First-principles data

CaIn₄Sn₄(211) (I4/mmm)
functional: r²SCAN
γ_surf: 0.35 J/m2

Zn2Ni11O13 (Immm)
functional: r2SCAN+U
MFP above which phonons contribute half of κ_L at 300 K from the Boltzmann transport equation with r²SCAN+U: 183.1 nm
four-phonon scattering fraction for heat-carrying modes at 300 K from the Boltzmann transport equation with r2SCAN+U: 6.3 %
gain in phonon thermal conductivity at 300 K with a single isotope per element (r2SCAN with a Hubbard U): 2.6 %

wurtzite beryllium telluride, temperature: 300
functional: r²SCAN
LTC in the direction of easiest heat flow at 300 K from the phonon Boltzmann equation at the r2SCAN level: 61.34 W m-1 K-1
κ_L (avg., isotopically pure, 300 K, r2SCAN-BTE): 118.58 W m-1 K-1
4ph scattering rate Γ_4ph normalised by the total rate for heat-carrying modes at 300 K (BTE with r2SCAN force constants): 10.4 %
MFP below which phonons contribute 50% of κ_lat at 300 K (r²SCAN, BTE): 138.3 nm
BTE-calculated LTC along the a axis at 300 K using r2SCAN: 61.34 W m-1 K-1
κ_ph(300 K) parallel to b from the Peierls–Boltzmann equation at the r²SCAN level: 61.34 W m-1 K-1

Be5Se4S (I-4m2), temperature: 300
functional: r2SCAN+rVV10
LTC in the direction of easiest heat flow at 300 K from the phonon Boltzmann equation at the r2SCAN level: 75.74 W m-1 K-1
κ_L (avg., isotopically pure, 300 K, r2SCAN-BTE): 99.03 W m-1 K-1
4ph scattering rate Γ_4ph normalised by the total rate for heat-carrying modes at 300 K (BTE with r2SCAN force constants): 5.3 %
MFP below which phonons contribute 50% of κ_lat at 300 K (r²SCAN, BTE): 143.3 nm
BTE-calculated LTC along the a axis at 300 K using r2SCAN: 75.74 W m-1 K-1
κ_ph(300 K) parallel to b from the Peierls–Boltzmann equation at the r²SCAN level: 75.74 W m-1 K-1